DFT results

bare wurtzite ZnO(10$\bar{1}$0), ordered monolayer of the thiol C6H6S (R-SH → RS* + H*, R = phenyl, H* on a surface anion) by rev-vdW-DF2 (remark: this kind of calculation missed its lab check) => optimal packing density among 2.39, 2.98 and 3.98 (lowest energy per molecule) 2.39 molecules/nm²
bare Mo(110), ordered monolayer of the carboxylic acid C13H10O2 (R-COOH → RCOO* + ½ H2, R = biphenyl-4-yl) by optB88-vdW on rev-vdW-DF2 geometries (remark: this kind of calculation missed its lab check; at one density or more, a carboxylate has bent over, and binds through its carbon too) => optimal packing density among 3.58, 4.09 and 4.77 (lowest energy per molecule) 3.58 molecules/nm²
pristine GaN(10$\bar{1}$0), ordered monolayer of the phosphonic acid C12H27O3P (R-PO(OH)2 → RPO3H* + H*, R = dodecyl, H* on a surface anion) by rev-vdW-DF2 (remark: this kind of calculation missed its lab check; at one density or more, protons moved, so the layer isn't quite the equation's product) => optimal packing density among 2.43, 3.04 and 4.06 (lowest energy per molecule) 3.04 molecules/nm²
uncovered (110) surface of SnO$_{2}$ with the rutile structure, ordered monolayer of the thiol C12H23F3S (R-SH → RS* + H*, R = 12,12,12-trifluorododecyl, H* on a surface anion) by optB88-vdW on rev-vdW-DF2 geometries (remark: this kind of calculation missed its lab check; sensitive to the slab's thickness) => optimal packing density among 2.33, 3.11 and 4.66 (lowest energy per molecule) 2.33 molecules/nm²